Simulation summary

According to DFT (r2SCAN), a dilute Pd solute in cubic Tm6Cu16Al7 in Fm-3m (remark: it replaces Cu) has a solution energy E_sol at solute saturation of 0.08 eV and a volume difference relative to the pure host of 2.5 Å³ per solute atom.
At the DFT (r2SCAN) level, a dilute Sr solute in hexagonal Co3Ru in P-6m2 (remark: it replaces Co) shows a solution energy E_sol at solute saturation of 3.65 eV and a volume difference relative to the pure host of 21.1 Å³ per solute atom.
According to DFT (r2SCAN), dilute C on the N site in η-Mo3Fe3N has a solution energy E_sol at solute saturation of 0.28 eV and a volume difference relative to the pure host of 0.5 Å³ per solute atom.
According to DFT (r2SCAN), a dilute As solute in Zr3Ge in P42/n (remark: it replaces Ge) has a solution energy E_sol at solute saturation of -0.07 eV and a volume difference relative to the pure host of -1.4 Å³ per solute atom.
At the DFT (r2SCAN) level, a dilute Pt solute in delta-dinickel silicide (remark: it replaces Ni) shows a solution energy E_sol at solute saturation of 0.46 eV and a volume difference relative to the pure host of 6.3 Å³ per solute atom.
According to DFT (r2SCAN), a dilute Pt solute in orthorhombic perovskite monostrontium ruthenate (remark: it replaces Ru) has a solution energy E_sol at solute saturation of 0.84 eV and a volume difference relative to the pure host of 2.1 Å³ per solute atom.
According to DFT (r2SCAN), a dilute Te solute in hexagonal MnPtGa in P63/mmc (remark: it replaces Ga) has a solution energy E_sol at solute saturation of 2.18 eV and a volume difference relative to the pure host of 11.5 Å³ per solute atom.
According to DFT (r2SCAN), a dilute Nb solute in Ni3Sn4 in C2/m (remark: it replaces Sn) has a solution energy E_sol at solute saturation of 1.23 eV and a volume difference relative to the pure host of -4.6 Å³ per solute atom.
At the DFT (r2SCAN) level, a dilute Ga solute in tetragonal LaFe9Si4 in I4/mcm (remark: it replaces Fe) shows a solution energy E_sol at solute saturation of 0.29 eV and a volume difference relative to the pure host of 5.2 Å³ per solute atom.
At the DFT (r2SCAN) level, a dilute Rh solute in cubic TaW in Fd-3m (remark: it replaces W) shows a solution energy E_sol at solute saturation of 0.67 eV and a volume difference relative to the pure host of -2.3 Å³ per solute atom.
At the DFT (r2SCAN) level, a dilute Si solute in TaNiB2 in Pnma (remark: it replaces B) shows a solution energy E_sol at solute saturation of 1.70 eV and a volume difference relative to the pure host of 8.1 Å³ per solute atom.
At the DFT (r2SCAN) level, a dilute O solute on N's site in Ti3SiN in Cmcm shows a solution energy E_sol at solute saturation of -0.05 eV and a volume difference relative to the pure host of -0.7 Å³ per solute atom.